Simulation summary

Q: What does RPBE on r²SCAN geometries give for Cd diffusion by exchange with a vacancy in NiSi [No. 62] (substitutional on the Si site, paired with a Si vacancy, b < a < c setting, chemical potentials limited by the elemental phases or spontaneous vacancy formation, competing compounds neglected) (remark: the same calculation in r2SCAN missed its lab check; an upper bound; diffusion in real samples may be far faster)?
A: The activation energy of diffusion with equilibrium vacancies, Ni-rich is 1.90 eV and the activation energy of diffusion with equilibrium vacancies, Si-rich is 2.82 eV.

Task: estimate the rev-vdW-DF2 result for N2(ads) → 2 N(ads) on Pt(111) (remark: this method missed its lab check).
Answer: transition-state energy relative to the adsorbed reactant 3.10 eV and energy of the activated complex relative to the reactant in the gas phase 2.79 eV

Q: What does DD-PBE0 on HSE06 geometries give for a vacancy–Si defect pair (VO–SiLa) in hexagonal La2O3 [No. 164] (charge state 0, total spin 1/2, O site with CN = 4 (avg. O–La 2.39 Å), point group ≈ Cs) (remark: this charge is never the stable one)?
A: The total spin population on the La atoms is 0.62 electrons, the total spin population on the O atoms is 0.36 electrons and the total spin population on the Si atoms is 0.02 electrons.

Q: What does PBEsol on HSE06 geometries give for a Zn–Li defect pair (ZnGa–LiGa) in wurtzite GaN [No. 186] (charge -1, spin 1, about Cs symmetry, nucleus: Zn with 4 N at 2.00 to 2.03 Å, part of the defect, 3.29 Å from the atom with the most spin) (remark: the isotropic part lacks core polarization)?
A: The isotropic hyperfine coupling constant of ⁶⁷Zn is -10.2 MHz and the b(⁶⁷Zn) (hyperfine convention A∥ = a + 2b) is -2.41 MHz.

Task: estimate the TASK on r²SCAN geometries result for the 3C polytype of SiC (F-43m) with vanadium substituting for 3.12% of the carbon at a dopant density of 1.5×10²¹ cm⁻³ (periodic doping, neutral charge state, lattice vectors held at pristine r2SCAN values, 3m symmetry at the dopant, SOC off) (remark: not checked against measurements; the valence band edge is ill-defined).
Answer: computed mean energy of the second-lowest majority-spin impurity band in the gap above the valence band edge 1.45 eV, computed bottom of the second-lowest majority-spin impurity band in the gap above the valence band edge 1.14 eV, computed top edge of the second-lowest spin-majority impurity band in the band gap relative to the valence band maximum 1.61 eV, filling of the second-lowest spin-majority impurity band within the gap 100 %, V site projection of the second-lowest spin-majority in-gap defect band 63 % and contribution of the neighbors of V to the second-lowest majority-spin impurity band in the gap 6 %

Task: estimate the rev-vdW-DF2 result for the reaction MoO2Cl2* → MoO2Cl* + Cl* on Si-terminated tetragonal MoSi2(112) precovered with 6.5 CH3 per nm² (1.24 nm² cell) (remark: this method missed its lab check on clean surfaces' barriers; the surface itself rearranges; the layer rearranges into a higher form than its reference, and a lower one may exist; it may split as it lands; the layer has a lower arrangement that the search missed; may include a further rebuilding of the surface).
Answer: transition-state energy relative to the adsorbed reactant 0.22 eV

Q: What does r²SCAN give for an O atom (bonded to 2 In and 1 Ga; 3.44 Å from the defect) at interstitial H (charge -1; as a hydroxyl; nearest metals Zn at 2.5 Å, Zn at 2.6 Å, Ga at 2.7 Å, In at 2.7 Å and In at 2.8 Å) in amorphous In-Ga-Zn-O (In:Ga:Zn = 5:1:6) (remark: such values missed their lab check; a learned potential made the glass; it may ionize in a larger cell; metals trap two of the electrons, and in HSE06 such forms are almost never as stable as charge +1; includes a lasting rearrangement of the glass)?
A: The ¹⁷O quadrupolar coupling constant C_Q is 4.67 MHz and the EFG tensor asymmetry is 0.44.

Q: What does ωB97M-V//r²SCAN+rVV10 give for the reaction SiH2Br2(g) → SiH2Br* + Br* (dissociative adsorption) at neighbouring atoms of two dimers in one row (bare Si and bare Si) on otherwise H-passivated Si(001)-2×1 surface (periodic surface cell, 2.36 nm²) (remark: not checked against measurements)?
A: The ΔE_ads before reaction (negative if bound) is -0.73 eV and the E_rxn (product vs. separated reactants) is -3.00 eV.